When a sheet of InSbSeTe2 is calculated with rSCAN, the ionization potential is 5.24 eV.

We ran DFT-r2SCAN on a sheet of gallium(II) sulfide (GaS) and found that its ionization potential is 6.45 eV.

When a sheet of Bi2SSeTe (in-plane εxx = εyy = +0.75%) is calculated with DFT-r2SCAN (remark: doubtful), the ionization potential is 6.23 eV.

We ran HSEsol on a sheet of gallium telluride (GaTe) (using the GaSe cell parameters) and found that its ionization potential is 4.79 eV.

We ran DFT-PBEsol on a sheet of ordered MoS0.5Se1.5 (in-plane εxx = εyy = +0.75%) (remark: doubtful) and found that its ionization potential is 5.36 eV.

When a sheet of GeSe2 (+1.6% biaxial strain in its plane) is calculated with DFT-HSE06, the ionization potential is 6.31 eV.

We ran DFT-r2SCAN on a sheet of BiInSe3 (in-plane εxx = εyy = +1.6%) (remark: doubtful) and found that its ionization potential is 6.46 eV.

When a sheet of GeSSe (using the HfSSe cell parameters) is calculated with vdW-DF-C09 (remark: doubtful), the ionization potential is 6.19 eV.

We ran DFT-PBEsol on a sheet of ordered Ge0.5Sn0.5S0.5Se1.5 (remark: doubtful) and found that its ionization potential is 5.69 eV.

We ran DFT-PBEsol on a sheet of germanium monosulfide (GeS) (using the GeSe cell parameters) and found that its ionization potential is 5.14 eV.

We ran DFT-PBEsol on a sheet of MgI2 and found that its ionization potential is 6.39 eV.

We ran PBE+D3(BJ) on a sheet of Sn3S4Se2 (-0.75% uniaxial strain in its plane, at right angles to a shortest lattice vector) and found that its ionization potential is 6.14 eV.

We ran DFT-PBEsol on a sheet of CoBrCl (in-plane εxx = εyy = +1.5%) and found that its ionization potential is 5.91 eV.

When a sheet of SnS2 is calculated with HSE06@PBE, the ionization potential is 7.38 eV.

When a sheet of Ge2Se3S (on the lattice of Sn2Se3S) is calculated with DFT (LDA), the ionization potential is 6.36 eV.

We ran DFT-r2SCAN on a sheet of AgBiCl4 (uniaxially strained by +4% along a shortest lattice vector) and found that its ionization potential is 6.54 eV.

When a sheet of HfZrSnSe6 is calculated with DFT-PBEsol, the ionization potential is 5.73 eV.

When a sheet of molybdenum disulfide (MoS2) is calculated with HSE06@PBE, the ionization potential is 6.08 eV.

When a sheet of WSeTe is calculated with r²SCAN+rVV10, the ionization potential is 4.98 eV.

When a sheet of Y2Te2S (using the Bi2Te2S cell parameters) is calculated with DFT-r2SCAN, the ionization potential is 6.21 eV.

When a sheet of Ga4N3Cl3 (ε = +2% along the shortest lattice translation, zero transverse strain) is calculated with HSE06@PBE (remark: doubtful), the ionization potential is 7.53 eV.

We ran DFT-PBEsol on a sheet of indium monotelluride (InTe) (using the InSe cell parameters) and found that its ionization potential is 5.04 eV.

We ran PBE+D3(BJ) on a sheet of BiInS3 (remark: doubtful) and found that its ionization potential is 6.22 eV.

When a sheet of Zr3Cl4F2 (-0.75% uniaxial strain in its plane, at right angles to a shortest lattice vector) is calculated with DFT-PBEsol, the ionization potential is 4.03 eV.

We ran RPBE on a sheet of Hf4Se3S5 (+1.2% biaxial strain in its plane) and found that its ionization potential is 5.87 eV.

When a sheet of GeBiSbTe4 (+1% biaxial strain in its plane) is calculated with PBE0@PBE (remark: doubtful), the ionization potential is 5.21 eV.

We ran DFT (LDA) on a sheet of antimony trisulfide (Sb2S3) and found that its ionization potential is 5.55 eV.

When a sheet of HgGeTe2 (+2.4% biaxial strain in its plane) is calculated with r²SCAN+D3(BJ) (remark: doubtful), the ionization potential is 5.30 eV.

We ran HSE06@PBE on a sheet of Hf4P2TeSe3Cl2 (remark: doubtful: the step to a band edge, which was taken from another method's bands, may not hold here) and found that its ionization potential is 5.03 eV.

When a sheet of ordered Sn0.5Ge0.5SSe (ε = +2% along the shortest lattice translation, zero transverse strain) is calculated with WC, the ionization potential is 5.97 eV.

When a sheet of Sn2SO (in-plane εxx = εyy = +2%) is calculated with PBE+D3(BJ) (remark: doubtful), the ionization potential is 5.12 eV.

When a sheet of cadmium iodide (CdI2) (in-plane εxx = εyy = +1%) is calculated with DFT-PBE, the ionization potential is 6.48 eV.